DFT results

Task: estimate the HISS result for Cl on C's site next to a vacancy of Si in 4H-SiC [P63mc] (on the hexagonal site of C and the quasi-cubic site of Si, net spin 2 μB at charge +1 and 1 μB at charge 0) (remark: the spin is unsure; such values missed their lab check).
Answer: vertical optical emission energy, conduction band to defect, charge +1 before capture 1.40 eV, vertical photoionisation energy for electron release from charge state 0 2.26 eV, vertical luminescence energy for valence-band hole capture, initial defect charge 0 1.42 eV and vertical valence-band-to-defect transition energy, initial charge +1 2.28 eV

Q: What does HISS give for Ta substituting for Zr in monoclinic zirconium oxide [No. 14] (net spin 0 μB at charge +1 and 1 μB at charge 0) (remark: the host also self-traps holes; such values missed their lab check)?
A: The vertical luminescence energy for valence-band hole capture, initial defect charge 0 is 4.16 eV and the vertical valence-band-to-defect transition energy, initial charge +1 is 6.03 eV.

Task: estimate the DD-r2SCAN result for substitutional Pt in diamond (carbon) (net spin 0 μB at charge +2 and 1 μB at charge +1) (remark: such values missed their lab check).
Answer: vertical optical emission energy, conduction band to defect, charge +2 before capture 4.02 eV, vertical photoionisation energy for electron release from charge state +1 4.58 eV, vertical luminescence energy for valence-band hole capture, initial defect charge +1 1.01 eV and vertical valence-band-to-defect transition energy, initial charge +2 1.57 eV

Task: estimate the HSE06 result for vanadium (V, which isn't a vacancy) on Ti's site in tetragonal SrTiO3 [I4/mcm] (net spin 0 μB at charge +1 and 1 μB at charge 0) (remark: depends on the cell's size; may include a distortion of the host itself; such energies were too low in their lab check).
Answer: vertical optical emission energy, conduction band to defect, charge +1 before capture 0.23 eV, vertical photoionisation energy for electron release from charge state 0 2.55 eV, vertical luminescence energy for valence-band hole capture, initial defect charge 0 0.80 eV and vertical valence-band-to-defect transition energy, initial charge +1 3.13 eV

Q: What does DD-r2SCAN give for Se on O's site in beta-Ga2O3 [C2/m] (on the O site with 4 Ga neighbours at a mean 2.01 Å, net spin 1 μB at charge +5 and 0 μB at charge +4) (remark: it has rearranged away from the named sites; one charge is never the lowest (negative U); an unsure charge correction; such values missed their lab check)?
A: The vertical optical emission energy, conduction band to defect, charge +5 before capture is 2.79 eV.

Q: What does DD-r2SCAN give for the complex formed by N substituting for O and an In monovacancy in bixbyite indium sesquioxide (on the In site with 6 O neighbours at a mean 2.19 Å, net spin 1 μB at charge +3 and 0 μB at charge +2) (remark: it has rearranged away from the named sites; one charge is never the lowest (negative U); the same atoms are lower as another defect; such values missed their lab check)?
A: The vertical optical emission energy, conduction band to defect, charge +3 before capture is 1.52 eV.

Q: What does DD-r2SCAN give for Pd substituting for Sn in tetragonal rutile stannic oxide (net spin 1 μB at charge +1 and 0 μB at charge 0) (remark: such values missed their lab check)?
A: The vertical optical emission energy, conduction band to defect, charge +1 before capture is 2.04 eV and the vertical valence-band-to-defect transition energy, initial charge +1 is 1.95 eV.

Q: What does HSE06 give for Cr substituting for Ti in anatase titania (net spin 1 μB at charge +1 and 2 μB at charge 0) (remark: such energies were too low in their lab check)?
A: The vertical optical emission energy, conduction band to defect, charge +1 before capture is 1.13 eV and the vertical photoionisation energy for electron release from charge state 0 is 3.50 eV.

Task: estimate the DD-r2SCAN result for Hf substituting for Ga in zinc-blende gallium(III) phosphide [No. 216] (net spin 1 μB at charge 0 and 2 μB at charge -1) (remark: such values missed their lab check).
Answer: vertical optical emission energy, conduction band to defect, charge 0 before capture 0.19 eV, vertical photoionisation energy for electron release from charge state -1 0.33 eV, vertical luminescence energy for valence-band hole capture, initial defect charge -1 2.02 eV and vertical valence-band-to-defect transition energy, initial charge 0 2.17 eV

Q: What does r2SCAN give for the complex formed by In substituting for Hf and Lu substituting for Hf in baddeleyite-type hafnium dioxide (net spin 1 μB at charge -1 and 0 μB at charge -2, in a metastable form at charge -1) (remark: one charge is never the lowest (negative U); the pair isn't bound at some charges; depends on the cell's size; such energies were too low in their lab check)?
A: The vertical optical emission energy, conduction band to defect, charge -1 before capture is 3.99 eV.

Task: estimate the DD-r2SCAN result for the complex formed by Cu substituting for Zn and a Zn monovacancy in wurtzite zinc(II) oxide (net spin 4 μB at charge +1 and 3 μB at charge 0) (remark: the spin is unsure; a lower electronic state was found; such values missed their lab check).
Answer: vertical optical emission energy, conduction band to defect, charge +1 before capture 1.49 eV, vertical photoionisation energy for electron release from charge state 0 3.18 eV, vertical luminescence energy for valence-band hole capture, initial defect charge 0 0.17 eV and vertical valence-band-to-defect transition energy, initial charge +1 1.86 eV

Q: What does r2SCAN give for Pb substituting for Cd in sphalerite-type cadmium telluride (net spin 0 μB at charge +2 and 1 μB at charge +1) (remark: one charge would lose its carrier to a band; such energies were too low in their lab check)?
A: The vertical optical emission energy, conduction band to defect, charge +2 before capture is 1.13 eV.

Q: What does HSE06 give for the complex formed by a Si monovacancy and an O interstitial in zinc-blende Si₀.₅Ge₀.₅ (an ordered alloy, net spin 1 μB at charge -1 and 0 μB at charge -2) (remark: the same atoms are lower as another defect; such energies were too low in their lab check)?
A: The vertical optical emission energy, conduction band to defect, charge -1 before capture is 0.08 eV, the vertical photoionisation energy for electron release from charge state -2 is 0.38 eV, the vertical luminescence energy for valence-band hole capture, initial defect charge -2 is 0.72 eV and the vertical valence-band-to-defect transition energy, initial charge -1 is 1.01 eV.

Task: estimate the r2SCAN result for N substituting for S in zinc-blende ZnS (net spin 1 μB at charge 0 and 0 μB at charge -1) (remark: one charge would lose its carrier to a band; such energies were too low in their lab check).
Answer: vertical optical emission energy, conduction band to defect, charge 0 before capture 1.31 eV and vertical valence-band-to-defect transition energy, initial charge 0 1.40 eV

Q: What does HSE06 give for Ge substituting for Y in C-type yttrium(III) oxide (on the Y site with 6 O neighbours at a mean 2.28 Å, net spin 0 μB at charge -1 and 1 μB at charge -2, in a metastable form at charge -1) (remark: the host also self-traps holes; such energies were too low in their lab check)?
A: The vertical luminescence energy for valence-band hole capture, initial defect charge -2 is 3.43 eV.

Task: estimate the HISS result for Na substituting for Ga in ZB gallium(III) arsenide (net spin 1 μB at charge -1 and 0 μB at charge -2) (remark: such values missed their lab check).
Answer: vertical optical emission energy, conduction band to defect, charge -1 before capture 0.79 eV and vertical valence-band-to-defect transition energy, initial charge -1 0.93 eV